Calculated properties

We ran r²SCAN on HSE06 geometries on a Te_Si center in diamond cubic Si (charge +1, spin 1/2, about Td symmetry, nucleus: Si with 4 Si at 2.35 to 2.36 Å, 5.76 Å from the atom with the most spin, mean of 12 alike) (remark: probably depends on the cell's size; sensitive to the k-mesh; the isotropic part lacks core polarization) and found that its isotropic ²⁹Si hyperfine coupling a is -16.1 MHz and its axial ²⁹Si hyperfine coupling b (A∥ = a + 2b) is -0.29 MHz. We ran HSE on a V_Ge center in zinc-blende SiGe (an ordered alloy, charge -3, spin 1/2, about C2v symmetry, nucleus: Si with 4 Ge at 2.40 to 2.43 Å, 4.32 Å from the atom with the most spin, mean of 4 alike) (remark: a lower, rearranged state exists; the state is in doubt; the isotropic part lacks core polarization) and found that its isotropic ²⁹Si hyperfine coupling a is -14.2 MHz and its axial ²⁹Si hyperfine coupling b (A∥ = a + 2b) is -2.19 MHz. We ran HSE on the V_C–V_Si pair in 4H-SiC (space group P6_3mc, #186) (4H polytype, charge -1, spin 1/2, on the quasi-cubic site of C and the quasi-cubic site of Si, about Cs symmetry, nucleus: Si with 4 C at 1.84 to 1.90 Å, 1.84 Å from the atom with the most spin) (remark: the isotropic part lacks core polarization) and found that its isotropic ²⁹Si hyperfine coupling a is 29.4 MHz and its axial ²⁹Si hyperfine coupling b (A∥ = a + 2b) is 0.81 MHz. When the O_N–V_Si pair in sinoite (Si2N2O) (charge -2, spin 1/2, about C1 symmetry, nucleus: Si with 2 O at 1.65 to 1.67 Å and 2 N at 1.66 to 1.75 Å, part of the defect, 1.66 Å from the atom with the most spin) is calculated with PBEsol on HSE06 geometries (remark: the isotropic part lacks core polarization), the isotropic ²⁹Si hyperfine coupling a is 13.7 MHz and the axial ²⁹Si hyperfine coupling b (A∥ = a + 2b) is -2.25 MHz. When the C_Si–V_O pair in low quartz (SiO2) (charge -1, spin 1/2, about C1 symmetry, nucleus: Si with 3 O at 1.61 to 1.65 Å and 1 C at 1.87 Å, 1.87 Å from the atom with the most spin) is calculated with HSE (remark: the isotropic part lacks core polarization), the isotropic ²⁹Si hyperfine coupling a is 67.0 MHz and the axial ²⁹Si hyperfine coupling b (A∥ = a + 2b) is -5.60 MHz. When a Pt_Si center in β-Si3N4 (space group P6_3/m, #176) (charge -3, spin 1/2, about C1 symmetry, nucleus: Si with 4 N at 1.66 to 1.77 Å, 3.26 Å from the atom with the most spin) is calculated with HSE (remark: the isotropic part lacks core polarization), the isotropic ²⁹Si hyperfine coupling a is 6.60 MHz and the axial ²⁹Si hyperfine coupling b (A∥ = a + 2b) is -1.47 MHz.